| Compound | Symmetry | Functional | Remark | Energy of formation [eV per atom] |
|---|---|---|---|---|
| WReS<sub>2</sub>Te<sub>2</sub> | P-6m2 | PET-OMat-S (machine-learned potential) | doubtful: it includes the strain energy of another functional's geometry | -0.23 |